{"formula": "BaTiPb2O6", "sg": "#216", "xc": "hybrid DFT (HSE06)", "remark": "doubtful: two programs disagree under PBEsol", "hole eff. mass (directional harmonic avg.) [m_0]": 1.596}
{"formula": "CaGeTe2", "sg": "P4/mmm", "xc": "DFT (r2SCAN)", "hole eff. mass (directional harmonic avg.) [m_0]": 0.085}
{"formula": "C10H4Br4N2", "sg": "Cc", "xc": "DFT (LDA)", "hole eff. mass (directional harmonic avg.) [m_0]": 5.325}
{"formula": "WMo3Se8", "sg": "#187", "case": "-2% biaxial strain in the (0001) plane", "xc": "DFT (r2SCAN)", "remark": "doubtful", "hole eff. mass (directional harmonic avg.) [m_0]": 0.693}